First-principles data

* Ga-Zn-O in the amorphous phase (Ga:Zn at. ratio 1:2), O atom (bonded to 1 Ga and 3 Zn; 3.34 Å from the defect) at interstitial H (charge -1; as a hydroxyl; nearest metals Zn at 2.3 Å, Zn at 2.4 Å, Ga at 2.6 Å, Ga at 2.6 Å and Ga at 2.9 Å): HSE06 on r2SCAN geometries (remark: such values missed their lab check; a learned potential made the glass; metals trap two of the electrons, and in HSE06 such forms are almost never as stable as charge +1) C_Q(¹⁷O) 1.80 MHz
* Ga-Zn-O in the amorphous phase (Ga:Zn at. ratio 1:5), O atom (bonded to 4 Zn at 1.94 to 2.06 Å), defect-free, quenched sample 1: DFT (r2SCAN) (remark: such values missed their lab check; a learned potential made the glass) C_Q(¹⁷O) -2.76 MHz, quadrupolar asymmetry parameter η_Q 0.77
* amorphous In-Ga-Zn-O (In:Ga:Zn = 4:1:1), O atom (bonded to 2 In, 1 Ga and 1 Zn; 3.34 Å from the defect) at interstitial H (charge -1; as a hydroxyl; nearest metals Zn at 2.3 Å, In at 2.5 Å, In at 2.6 Å, In at 2.6 Å and In at 2.8 Å): HSE06 on r2SCAN geometries (remark: such values missed their lab check; a learned potential made the glass; it may ionize in a larger cell; metals trap two of the electrons, and in HSE06 such forms are almost never as stable as charge +1) C_Q(¹⁷O) -2.37 MHz
* amorphous InGaZnO4 of low density (5.24 g/cm³), O atom (bonded to 2 Ga and 1 Zn; 3.43 Å from the defect) at an O vacancy (charge +2; the missing O was bonded to 1 Ga and 2 Zn; nearest metals Zn at 1.9 Å, Zn at 2.0 Å, Ga at 2.2 Å, Zn at 3.3 Å and Ga at 3.5 Å): LAK on r2SCAN geometries (remark: such values missed their lab check; a learned potential made the glass) C_Q(¹⁷O) 3.77 MHz